DFT results

a calculation of effective masses (r2SCAN on HSE06's structure, without spin-orbit coupling) gives BaSiP2 [C2/c] an energy separation between the VBM and the opposite-spin valence band edge of 0.00 eV.